Calculated properties

We ran PBEsol on rescaled r2SCAN geometries on a freestanding 0.46-nm-thick (100)-oriented thin film of Nb3Al (Pm-3n) (thickness: 3 atomic layers, termination: Al/Nb on each face, T = 300 K, J ∥ more conductive in-plane <100> axis) (remark: not checked against measurements; functionals differ widely on its moments) and found that its width-normalised ballistic conductance for a chemical potential shift of -0.2 eV is 3.43 G₀/nm, its width-normalised ballistic conductance for a chemical potential shift of -0.1 eV is 4.10 G₀/nm, its width-normalised ballistic conductance for a chemical potential shift of +0.1 eV is 4.92 G₀/nm and its width-normalised ballistic conductance for a chemical potential shift of +0.2 eV is 4.85 G₀/nm.

We ran PBEsol on rescaled r2SCAN geometries on a freestanding 3.03-nm-thick (0001)-oriented thin film of TaN (P-6m2) (conduction along [11-20] at 300 K, 21 layers of atoms, each face ending in tantalum) (remark: not checked against measurements; functionals differ widely on its moments) and found that its width-normalized ballistic conductance is 9.59 G₀/nm, its area-specific ballistic conductance G_bal/A is 0.246 ×10¹⁵ S/m², its area-normalized ballistic conductance relative to bulk is 5.31 and its ratio of electrical conductivity to that of the bulk for a common constant relaxation time is 4.89.

When a freestanding 3.11-nm-thick (110)-oriented thin film of CuAl2 (I4/mcm) (29-layer slab, Al-terminated on both sides, outermost Al–Al interlayer spacing 1.35 Å before relaxation, ordered H adlayer on the top surface at 4.9 atoms/nm², transport along [1-1-1] at 300 K) is calculated with PBEsol on rescaled r2SCAN geometries (remark: not checked against measurements), the width-normalized ballistic conductance is 27.7 G₀/nm, the area-specific ballistic conductance G_bal/A is 0.689 ×10¹⁵ S/m², the area-normalized ballistic conductance relative to bulk is 0.701, the ratio of electrical conductivity to that of the bulk for a common constant relaxation time is 0.528 and the ballistic conductance relative to the clean film along the same crystal direction is 0.842.

When a freestanding 0.68-nm-thick (11-20)-oriented thin film of Ru (P63/mmc) (slab of 5 atomic layers, ordered Cl adlayer (5 atoms/nm²) on the top surface, 300 K, transport along [0001]) is calculated with r²SCAN (remark: not checked against measurements; magnetic here, unlike the bulk, perhaps spuriously; functionals differ widely on its moments), the width-normalised ballistic conductance for a chemical potential shift of -0.2 eV is 8.19 G₀/nm, the width-normalised ballistic conductance for a chemical potential shift of -0.1 eV is 7.87 G₀/nm, the width-normalised ballistic conductance for a chemical potential shift of +0.1 eV is 7.08 G₀/nm and the width-normalised ballistic conductance for a chemical potential shift of +0.2 eV is 7.11 G₀/nm.